Computed values

With DFT-HSE06, we obtain for the vacancy–Zn complex (Va_Ga–Zn_Ga) in gallium(III) nitride (GaN) (charge -1, spin 3/2, about C1 symmetry, nucleus: Zn with 4 N at 1.97 to 2.04 Å, part of the defect, 1.97 Å from the atom with the most spin) (remark: the isotropic part lacks core polarization) a principal ⁶⁷Zn hyperfine value (smallest in size) of -5.91 MHz, a principal ⁶⁷Zn hyperfine value (middle in size) of -6.18 MHz and a principal ⁶⁷Zn hyperfine value (largest in size) of -8.18 MHz.